PbGe3 (space group Cmcm) / LDA (remark: without LO-TO splitting) / highest zone-center phonon frequency: 262 cm⁻¹
Ru3PtNi8 (space group C2/m) / MACE-MPA-0 (machine-learned potential) / volume: 12 Å³ per atom